First-principles data

r2SCAN+rVV10//rev-vdW-DF2 predicts that CH3C(N)NCH2O on the (111) surface of copper (remark: the same calculation in rev-vdW-DF2 missed its lab check) has a formation energy (against CH4(g), NH3(g), H2O(g) and H2(g)) of 4.78 eV.
scalar-relativistic ωB97M-V predicts that an isolated pair of neutral Ga and Rb atoms (lowest electronic state found, relative to the separate atoms) (remark: not checked against measurements) has an interaction energy (2 Å apart) of 3.815 eV, an interaction energy (2.2 Å apart) of 1.857 eV, an interaction energy (2.4 Å apart) of 0.776 eV, an interaction energy (2.6 Å apart) of 0.206 eV and an interaction energy (2.8 Å apart) of -0.057 eV.
ωB97M-V/SMD//B3LYP-D4 with no outer waters gives the aqueous conversion of [Ti(CH3O3S)(OH)3(H2O)2] (distorted octahedral, singlet, ligand bound by 1 sulfuryl O) to [Ti(CH3O3S)(OH)3(H2O)] (trigonal bipyramidal, singlet, ligand bound by 1 sulfuryl O) (balanced by liquid water; ligand, in any protonation state: methanesulfonate) (remark: not checked against measurements) a standard Gibbs energy change at 25 °C of 15.5 kJ/mol.
HSE06 ΔSCF on r2SCAN geometries predicts that an In atom (neighbours O at 2.05, 2.08, 2.13, 2.20 and 2.26 Å; nearest metal Zn at 3.10 Å; 2.15 Å from the defect) at an O vacancy (charge +2; the missing O was bonded to 2 In, 1 Ga and 1 Zn; nearest metals Ga at 2.0 Å, Zn at 2.0 Å, In at 2.2 Å, In at 2.7 Å and In at 2.8 Å) in reduced-density amorphous InGaZnO4 (ρ = 5.53 g cm⁻³) (remark: not checked against measurements; a learned potential made the glass; without the cell's charged background, about 0.2 eV higher per unit of positive charge) has a core-level In 3d binding-energy shift (relative to its element's mean in the defect-free film) of 0.64 eV.